Computed values

## interstitial H atom in the vicinity of the a-ZrO2/a-Al2O3 interface, 3.3 Å from interface 1 in a-ZrO2, bonded to 1 O for q = +1 and to 2 Zr for q = -1
TASK results
remark: one site in one model; a metastable level in HSE06; the same calculation in HSE06 missed its lab check
defect level (0/-1) above E_V of a-ZrO2: 1.19 eV

## an O vacancy near the interface of amorphous ZrO2 on amorphous SiO2, 2.7 Å into the amorphous ZrO2 from interface 1, at a site bonded to 3 Zr
TASK results
remark: one site in one model; the glass itself may hold the carrier; includes a wider rearrangement of the stack; not converged with the cell's size; a lower structure may be missing; the same calculation in HSE06 missed its lab check
defect level (+2/+1) above E_V of a-ZrO2: 3.98 eV